compound; symmetry; system; method; remark; substitution energy [eV]
Ti3SeS2; Cm; Hf_Ti (next to 3 S and 3 Se), 1/18 substitution; GGA-PBE; doubtful: it includes the strain energy of another functional's geometry; 0.01
MgZn5Te6; P1; I_Te (site 6 of 6), 1/12 substitution; GGA-PBEsol; doubtful; 0.90